When the reaction 1/2 H2(g) → H(surface) on initially bare Si(111), with adatoms and rest atoms (2×2), after adsorbing 3.9 H per nm² (1.53 nm² cell) is calculated with RPBE//r2SCAN+rVV10 (remark: r2SCAN+rVV10 missed its lab check on metals), the average reaction energy from zero to this coverage is -0.73 eV and the average ΔE of reaction over the coverage range from 2.6 per nm² to the present coverage is -0.47 eV.

When a surface Ru atom (bonded to 9 Ru, and to N and Ti of the adsorbate; 0.2 Å above the adsorbate-free surface's top heavy atom) beside intact adsorbed Ti(NMe2)4 on bare Ru(0001) slab (θ = 0.99 nm⁻²) is calculated with PBEsol ΔSCF on r2SCAN+rVV10 geometries (remark: its lab check passed, but had no case like this), the Ru 3d5/2 binding energy (referenced to the Fermi level, calibrated to one measured line) is 279.83 eV and the Ru 3d5/2 BE shift from the substrate signal is -0.17 eV.

When a Zn atom (bonded to 5 O; to 4 O without the defect; 2.74 Å from the defect) at interstitial H (charge -1; as a hydroxyl; nearest metals Zn at 2.5 Å, Zn at 2.5 Å, Zn at 2.7 Å, Zn at 3.2 Å and Zn at 3.6 Å) in amorphous InGaZnO4 of low density (5.53 g/cm³) is calculated with r2SCAN meta-GGA (remark: not checked against measurements; a learned potential made the glass; it may ionize in a larger cell; metals trap two of the electrons, and in HSE06 such forms are almost never as stable as charge +1; includes a lasting rearrangement of the glass; without the cell's charged background, about 0.2 eV higher per unit of positive charge; with the core hole its sign may differ), the Zn 1s binding energy shift in the initial-state approximation, relative to the Zn mean in the pristine film is -0.68 eV and the initial-state Zn 1s core-level binding energy shift relative to the same atom in the defect-free structure is -0.30 eV.

When a C atom (bonded to H, N and C, and to Si of the surface) of intact adsorbed pyrrole on dried amorphous SiO2, with strained, exposed Si and 1.4 free OH per nm² (coverage 0.69 per nm²) is calculated with HSE06 ΔSCF on r2SCAN+rVV10 geometries (remark: its lab check passed, but had no case like this; one small patch, and a learned potential made the glass; the surface is metastable, as it has a lower form), the BE(C 1s) relative to E<sub>vac</sub> of the surface prior to adsorption (single-line experimental calibration) is 292.15 eV.